[r2SCAN] NaPb2OsO6 [P2_1/c]: orbital-resolved DOS at EF for Pb 6s (eV⁻¹ per Pb atom) = 0.025, orbital-resolved DOS at EF for Pb 6p (eV⁻¹ per Pb atom) = 0.12, orbital-resolved DOS at EF for Os 5d (eV⁻¹ per Os atom) = 1.27, orbital-resolved DOS at EF for O 2p (eV⁻¹ per O atom) = 0.20
[r2SCAN] Au2SiSb [R-3m]: interband contribution to ε2 at 0.5 eV = 63, interband contribution to ε2 at 0.75 eV = 63, interband contribution to ε2 at 1 eV = 68, interband contribution to ε2 at 1.25 eV = 54, interband contribution to ε2 at 1.5 eV = 37, interband contribution to ε2 at 2 eV = 24
[r2SCAN] Zr3Ni [P4/mmm]: orbital-resolved DOS at EF for Zr 4d (eV⁻¹ per Zr atom) = 0.72, orbital-resolved DOS at EF for Ni 3d (eV⁻¹ per Ni atom) = 0.52
[r2SCAN] Sc2ZrRh3Si3 [Amm2]: shear elastic modulus = 89.6 GPa, Young's modulus = 229 GPa, Poisson coefficient = 0.28, density ρ = 6.71 g/cm3, bulk modulus = 174 GPa, universal elastic anisotropy (AU) = 0.25
[r2SCAN] Rh2CuAl4 [P4/mmm]: bulk resistivity times mean free path along the axis where the product is largest = 9.65 ×10⁻¹⁶ Ω m²
[r2SCAN+rVV10] Y6As2Te3S [C2/m]: yttrium 4d occupation number per atom = 2.1, arsenic 4s occupation number per atom = 1.5, centroid of the occupied As 4s PDOS (EF = 0) = -11.51 eV, arsenic 4p occupation number per atom = 3.9, centroid of the occupied As 4p PDOS (EF = 0) = -3.43 eV, tellurium 5s occupation number per atom = 1.6
[r2SCAN] Cr5Mn [C2/m]: net spin moment = 0.00 Bohr magnetons per atom
[r2SCAN+rVV10] K2SiP2 [Ibam]: zz component of the K electric-field-gradient tensor in its principal axis system = 1.99 ×10²¹ V/m², K-site field-gradient asymmetry parameter = 0.81, K NQCC (absolute value) = 2.89 MHz, max. NQR freq. (K) = 1.60 MHz, zz component of the Si electric-field-gradient tensor in its principal axis system = 0.38 ×10²¹ V/m², Si-site field-gradient asymmetry parameter = 0.74